First-principles data

We ran rev-vdW-DF2 on r²SCAN+rVV10 geometries on Ti on free-standing pristine 1L 1H-MoS2 under +6% biaxial strain (tensile) (remark: the same calculation in r2SCAN+rVV10 missed its lab check) and found that its Eb at the lowest-energy site, relative to the free atom (positive = bound) is 4.60 eV. We ran r²SCAN+rVV10 on a Hf atom (in C12H33HfN4; bonded to 4 N, and to O of the surface) of reacted Hf(NEtMe)4 (turned into C12H33HfN4 (with H from the slab, on O)) on hydroxylated α-quartz SiO2(0001) (9.7 geminal OH/nm²) (adsorbed at a surface density of 0.70 × 10¹⁴ per cm²) (remark: other products may be lower) and found that its shortest Hf-N bond distance is 2.02 Å, its distance from Hf to its farthest bonded N neighbor is 2.37 Å, its Hf–O bond length to the surface is 2.22 Å and its height above the topmost non-hydrogen atom of the adsorbate-free surface is 2.5 Å. When an isolated pair of neutral Ne and Bi atoms (lowest electronic state found, spin-unrestricted) is calculated with scalar-relativistic r²SCAN, the net number of unpaired spins at a separation of 0.6 Å is 1, the net number of unpaired spins at a separation of 0.7 Å is 1, the net number of unpaired spins at a separation of 0.8 Å is 1, the net number of unpaired spins at a separation of 0.9 Å is 1, the net number of unpaired spins at a separation of 1 Å is 1 and the net number of unpaired spins at a separation of 1.1 Å is 1. We ran rev-vdW-DF2//r²SCAN+rVV10 on the etch step *IrCl2 + *Cl → IrCl3(g) (the Ir is an adatom, and takes Cl from the terrace) on Cl-covered Ir(111) (5.9 Cl atoms per nm² on the terrace) (surface area of 1.02 nm² per cell) (remark: not checked against measurements; the open-shell product is less sure) and found that its E_rxn to the isolated products is 4.02 eV, its energy of the desorbed gaseous product relative to its adsorbed state is 4.28 eV and its desorption energy of the gaseous product relative to its most stable adsorbed state found is 4.35 eV. When a N_O-F_O pair in wurtzite ZnO (charge +1, spin 1/2, about Cs symmetry, nucleus: O with 4 Zn at 1.93 to 1.98 Å, 3.21 Å from the atom with the most spin, mean of 2 alike) is calculated with r²SCAN on HSE06 geometries, the ¹⁷O nuclear quadrupole coupling e²Qq/h is -0.55 MHz and the Voronoi spin population of the atom is 0.011 electrons. When a Ga atom (bonded to 4 O; 3.72 Å from the defect) at an O vacancy holding one H (charge +1; as H on metal; the missing O was bonded to 1 In, 1 Ga and 1 Zn; nearest metals Ga at 1.7 Å, Zn at 1.9 Å, In at 2.9 Å, Zn at 3.5 Å and Ga at 3.5 Å) in In-Ga-Zn oxide (amorphous, 1:2:1 metal atomic ratio) is calculated with LAK on r²SCAN geometries (remark: such values missed their lab check; a learned potential made the glass; includes a lasting rearrangement of the glass), the ⁷¹Ga C_Q is -13.7 MHz. When gaseous SeF3 (name: selenium trifluoride) is calculated with ωB97M-V//ωB97X-D3(BJ) (remark: not checked against measurements), the first vertical ionization energy is 11.22 eV, the adiabatic ionization energy is 8.77 eV, the vertical electron affinity is 2.61 eV and the first VDE of the corresponding monoanion is 3.53 eV. When C2H5_ads → CH3CH_ads + H_ads on silicon-terminated tetragonal MoSi2(112) is calculated with rev-vdW-DF2 (remark: this method missed its lab check; the barrier may be too low, as DFT didn't follow the whole path), the activation energy from the adsorbed reactant is 1.47 eV.